- single gas-phase pair of neutral C and Sb atoms, ΔE = E_pair − ΣE_atom, lowest electronic state identified: scalar-relativistic MP2 (remark: not checked against measurements) interaction energy ΔE_int at 1.1 Å 33.96 eV, interaction energy ΔE_int at 1.2 Å 19.99 eV, interaction energy ΔE_int at 1.3 Å 10.66 eV, interaction energy ΔE_int at 1.4 Å 4.684 eV, interaction energy ΔE_int at 1.5 Å 1.121 eV, interaction energy ΔE_int at 1.6 Å -0.860 eV
- gaseous WOF4(OMe2): PBE0-D3(BJ) shortest W-O distance, centre to ligand 1.672 angstrom, maximum centre–ligand W–O bond distance 2.365 angstrom, coordination bond length W-F, central atom to ligand 1.855 angstrom, IAO atomic charge at the W centre 2.25 e, atoms-in-molecules (AIM) charge of the central W atom 3.32 e
- monoclinic HfO2, carbon dopant on an oxygen site paired with a barium dopant on a hafnium site, charge +2, at a 3-fold site of O, C1 symmetry, local vibrational mode: the 3rd highest of 3: RPBE at r2SCAN's lattice (remark: its lab check passed, but had no case like this; the structure may be metastable in r2SCAN; may lie within the host's longitudinal optical band) wave number within the harmonic approximation 835 cm⁻¹
- amorphous In-Ga-Zn-O (In:Ga:Zn = 1:3:2), O atom (neighbours Ga at 1.86 Å (which has 3 O), Ga at 1.88 Å (4 O), Zn at 1.96 Å (4 O); 2.74 Å from the defect) at an O vacancy holding one H (charge 0; as H on metal; the missing O was bonded to 1 Ga and 3 Zn; nearest metals Zn at 1.4 Å, Ga at 1.8 Å, Ga at 3.2 Å, Zn at 3.4 Å and Ga at 3.6 Å): HSE06 on r2SCAN geometries (remark: not checked against measurements; a learned potential made the glass; this form is never the stable one in HSE06) ¹⁷O isotropic hfcc -54.1 MHz, ¹⁷O hyperfine tensor eigenvalue closest to zero -43.6 MHz, ¹⁷O HFC tensor principal value of intermediate magnitude -44.0 MHz, largest-magnitude principal value of the ¹⁷O hyperfine tensor -74.6 MHz